DFT results

Compound  Space group  Method  Volume [Å³ per atom]
Ga₂SiS  #122  DFT (r2SCAN)  22